Simulation summary

formula & case & functional & remark & result \\
\hline
face-centred cubic Cu(111) / B / face-centred cubic Cu(111) stack with B at 7.5 × 10¹⁴ cm⁻² & bottom-up layer sequence, 0° between close-packed rows, leads aligned with one another & LAK + Landauer transport & the same calculation in r2SCAN missed its lab check on sharp joins of pure metals; an idealized interface & RA 0.369 fΩ m²; mean probability of electron backscattering at the interface 29.2 %; area-normalized Landauer conductance 0.7914 ×10¹⁵ S/m² \\
asymmetric 61.9° grain boundary (1 -5 5)/(-7 -1 1) (Σ17) in fcc Ir & - & PBEsol + SOC + Landauer transport & the same calculation in r2SCAN missed its lab check & RA 0.519 fΩ m²; mean probability of electron backscattering at the interface 49.9 %; area-normalized Landauer conductance 0.9620 ×10¹⁵ S/m² \\
hcp Hf bicrystal boundary of symmetric tilt type, GB plane (101̄5), tilt axis [12̄10] & - & PBEsol + SOC + Landauer transport & the same calculation in r2SCAN missed its lab check & RA 2.98 fΩ m²; mean probability of electron backscattering at the interface 63.2 %; area-normalized Landauer conductance 0.2122 ×10¹⁵ S/m² \\
the Σ57 (871)[-111] symmetric tilt grain boundary in bcc Ta & - & r2SCAN + Landauer transport & this method missed its lab check & RA 0.455 fΩ m²; mean probability of electron backscattering at the interface 43.8 %; area-normalized Landauer conductance 0.9629 ×10¹⁵ S/m² \\
asymmetric 65° grain boundary (5 -2 11)/(-6 -1 9) in D022 Al3Ti & - & PBEsol + Landauer transport & the same calculation in r2SCAN missed its lab check on pure metals' clean boundaries; without spin, though a magnetic state lies lower & RA 1.95 fΩ m²; mean probability of electron backscattering into the (5 2̄ 11) grain for incidence from that grain 50.1 %; mean probability of electron backscattering into the (6̄ 1̄ 9) grain for incidence from that grain 51.3 %; area-normalized Landauer conductance 0.2600 ×10¹⁵ S/m² \\
the Σ25 (534)[11-2] symmetric tilt grain boundary in bcc Mo & - & PBEsol + Landauer transport & the same calculation in r2SCAN missed its lab check & RA 0.747 fΩ m²; mean probability of electron backscattering at the interface 48.2 %; area-normalized Landauer conductance 0.6452 ×10¹⁵ S/m² \\
Σ37 (610)[001] symmetric tilt grain boundary in fcc Al & - & PBEsol + Landauer transport & the same calculation in r2SCAN missed its lab check & RA 0.253 fΩ m²; mean probability of electron backscattering at the interface 28.0 %; area-normalized Landauer conductance 1.105 ×10¹⁵ S/m² \\
the bcc W(110) / 12.3 Si atoms per nm² / bcc W(110) junction & listed from the bottom up, close-packed rows parallel & LAK + Landauer transport & the same calculation in r2SCAN missed its lab check on sharp joins of pure metals; an idealized interface & RA 1.93 fΩ m²; mean probability of electron backscattering at the interface 57.3 %; area-normalized Landauer conductance 0.2972 ×10¹⁵ S/m² \\
Σ83 (735)[11-2] symmetric tilt grain boundary in rock-salt HfN & - & PBEsol + Landauer transport & the same calculation in r2SCAN missed its lab check on pure metals' clean boundaries & RA 2.08 fΩ m²; mean probability of electron backscattering at the interface 70.9 %; area-normalized Landauer conductance 0.3415 ×10¹⁵ S/m² \\
CsCl-type NiAl(110) / about 10 Å of melt-quenched W2C / CsCl-type NiAl(110) junction & best of 3 small samples by total energy, bottom/middle/top order, close-packed rows ∥ close-packed rows & LAK + Landauer transport & the same calculation in r2SCAN missed its lab check on sharp joins of pure metals; a learned potential made the glass; the film is partly ordered & RA 2.99 fΩ m²; mean probability of electron backscattering at the interface 75.4 %; area-normalized Landauer conductance 0.2518 ×10¹⁵ S/m² \\
fcc Cu(111) / D022 Al3Hf(112) junction & written bottom/top, 15:3 surface unit cells matched, mismatch strain up to 3%, each crystal twisted by 11° from the previous one (close-packed rows) & PBEsol + Landauer transport & the same calculation in r2SCAN missed its lab check on sharp joins of pure metals; an idealized interface & RA 1.38 fΩ m²; 1 − T̄ for electrons incident from the lower Cu (T̄ = mean transmission probability) 68.5 %; R̄ for electrons incident from the upper Al₃Hf 27.9 %; area-normalized Landauer conductance 0.3496 ×10¹⁵ S/m² \\
the Σ3 (110) twist grain boundary in fluorite CoSi2 & - & PBEsol + Landauer transport & the same calculation in r2SCAN missed its lab check on pure metals' clean boundaries & RA 1.68 fΩ m²; mean probability of electron backscattering at the interface 57.5 %; area-normalized Landauer conductance 0.3420 ×10¹⁵ S/m² \\
F at 6.9 atoms per nm² sandwiched between hcp Ru(101̄0) leads & stacking from bottom to top, close-packed rows parallel & LAK + Landauer transport & the same calculation in r2SCAN missed its lab check on sharp joins of pure metals; an idealized interface; a lower structure may exist & RA 0.728 fΩ m²; mean probability of electron backscattering at the interface 50.8 %; area-normalized Landauer conductance 0.6975 ×10¹⁵ S/m² \\
asymmetric 33.6° grain boundary (-2 -13 5)/(-3 -3 2) (Σ33) in CsCl-type IrAl & - & r2SCAN + Landauer transport & this method missed its lab check on pure metals' clean boundaries; a lower structure may exist; a form of nearly equal energy has another resistance; may not be converged & RA 8.80 fΩ m²; mean probability of electron backscattering into the (2̄ 1̄3 5) grain for incidence from that grain 73.6 %; mean probability of electron backscattering into the (3̄ 3̄ 2) grain for incidence from that grain 72.6 %; area-normalized Landauer conductance 0.08312 ×10¹⁵ S/m² \\
the (30-31)[1-210] symmetric tilt grain boundary in hcp Zr & - & PBEsol + Landauer transport & the same calculation in r2SCAN missed its lab check; a lower structure may exist; may depend on the cell's size & RA 2.02 fΩ m²; mean probability of electron backscattering at the interface 51.0 %; area-normalized Landauer conductance 0.2520 ×10¹⁵ S/m² \\
the Σ3 (55-1)/(117)[1-10] asymmetric tilt grain boundary in CsCl-type NiAl & - & PBEsol + Landauer transport & the same calculation in r2SCAN missed its lab check on pure metals' clean boundaries; a lower structure may exist & RA 0.680 fΩ m²; mean probability of electron backscattering into the (551̄) grain for incidence from that grain 42.4 %; mean probability of electron backscattering into the (117) grain for incidence from that grain 39.4 %; area-normalized Landauer conductance 0.6014 ×10¹⁵ S/m² \\
asymmetric 48.9° grain boundary (1 -4 0)/(-10 -2 7) (Σ51) in L12 Zr3Al & - & PBEsol + Landauer transport & the same calculation in r2SCAN missed its lab check on pure metals' clean boundaries; may depend on the cell's size & RA 2.99 fΩ m²; mean probability of electron backscattering into the (1 4̄ 0) grain for incidence from that grain 60.8 %; mean probability of electron backscattering into the (1̄0 2̄ 7) grain for incidence from that grain 60.1 %; area-normalized Landauer conductance 0.2025 ×10¹⁵ S/m² \\
L12 Al3Sc(111) / CsCl-type IrAl(110) junction & written bottom/top, 5:12 surface unit cells matched, mismatch strain up to 1.8%, each crystal twisted by 19° from the previous one (close-packed rows) & r2SCAN + Landauer transport & this method missed its lab check on sharp joins of pure metals; an idealized interface; a layer is distorted or partly rebuilt & RA 5.26 fΩ m²; mean electron reflection probability 1 − ⟨T⟩, incident from the bottom Al₃Sc lead 76.1 %; R̄ for electrons incident from the upper IrAl 59.6 %; area-normalized Landauer conductance 0.1290 ×10¹⁵ S/m² \\
bcc Mo(110) / 3 atomic planes of Ta-terminated rock-salt TaN(111) / CsCl-type NiAl(110) junction & bottom-to-top order, 6:5:4 commensurate interface supercell (surface cells per layer), max. strain 3.6%, layer-to-layer twist of close-packed rows 19°, then 25° & r2SCAN + Landauer transport & this method missed its lab check on sharp joins of pure metals; an idealized interface & RA 2.08 fΩ m²; 1 − T̄ for electrons incident from the lower Mo (T̄ = mean transmission probability) 70.1 %; R̄ for electrons incident from the upper NiAl 68.5 %; area-normalized Landauer conductance 0.3339 ×10¹⁵ S/m² \\
fcc Cu(111) / 3 atomic planes of N-terminated rock-salt TiN(111) / hcp Ru(0001) junction & bottom-to-top order, 13:9:12 commensurate interface supercell (surface cells per layer), max. strain 2.5%, layer-to-layer twist of close-packed rows 14°, then 30° & r2SCAN + Landauer transport & this method missed its lab check on sharp joins of pure metals; an idealized interface & RA 5.24 fΩ m²; 1 − T̄ for electrons incident from the lower Cu (T̄ = mean transmission probability) 85.0 %; mean electron reflectivity seen from the upper Ru 90.3 %; area-normalized Landauer conductance 0.1673 ×10¹⁵ S/m² \\
bcc Mo(110) / Al-terminated θ-CuAl2(110) junction & written bottom/top, 11:4 surface unit cells matched, mismatch strain up to 2.6%, each crystal twisted by 13° from the previous one (close-packed rows) & LAK + Landauer transport & the same calculation in r2SCAN missed its lab check on sharp joins of pure metals; an idealized interface; may not be converged; a lower structure may exist & RA 2.31 fΩ m²; 1 − T̄ for electrons incident from the lower Mo (T̄ = mean transmission probability) 72.6 %; R̄ for electrons incident from the upper CuAl₂ 65.2 %; area-normalized Landauer conductance 0.2981 ×10¹⁵ S/m² \\
asymmetric 50.1° grain boundary (2 -3 0)/(-2 8 -7) (Σ39) in L12 Ni3Si & - & PBEsol + Landauer transport & the same calculation in r2SCAN missed its lab check on pure metals' clean boundaries & RA 9.07 fΩ m²; mean probability of electron backscattering into the (2 3̄ 0) grain for incidence from that grain 72.2 %; mean probability of electron backscattering into the (2̄ 8 7̄) grain for incidence from that grain 72.5 %; area-normalized Landauer conductance 0.07977 ×10¹⁵ S/m² \\
the (334)[1-10] symmetric tilt grain boundary in C11b MoSi2 & - & r2SCAN + Landauer transport & this method missed its lab check on pure metals' clean boundaries; sensitive to the cell, as the crystal has few channels; may not be converged & RA 18.4 fΩ m²; mean probability of electron backscattering at the interface 69.7 %; area-normalized Landauer conductance 0.03793 ×10¹⁵ S/m² \\
the hcp Ru(0001) / Al-terminated Cmmm Al2Ti(001) junction & listed from the bottom up, matched at 15:4 surface cells, strained by up to 1.8%, each crystal's close-packed rows turned from the last one's by 13° & PBEsol + Landauer transport & the same calculation in r2SCAN missed its lab check on sharp joins of pure metals; an idealized interface & RA 3.68 fΩ m²; 1 − T̄ for electrons incident from the lower Ru (T̄ = mean transmission probability) 88.9 %; R̄ for electrons incident from the upper Al₂Ti 47.7 %; area-normalized Landauer conductance 0.1856 ×10¹⁵ S/m² \\